DFT results

- PdCoPt4 (space group Pmmm): GAM (remark: doubtful) E_MCA (positive: easy axis, negative: easy plane) 0.254 meV atom⁻¹, Ku 2.672 MJ/m³, μ_orb of the most magnetic element 0.068 Bohr magnetons
- GdLuO3 (space group P63/mmc), on the lattice of GdScO3: r2SCAN maximum local spin moment 6.738 Bohr magnetons
- Zr2Nb4TaMoGe4 (space group I4mm): PBEsol computed band gap 0.00 eV
- Co7Ni5 (space group Pmm2), +2% uniaxial strain along [001]: HISS mean density of states in a window of roughly ±0.4 eV centred on EF 0.253 states/eV per atom, spin polarisation of the electronic states near the Fermi level -14.70 %, maximum local spin moment 2.312 Bohr magnetons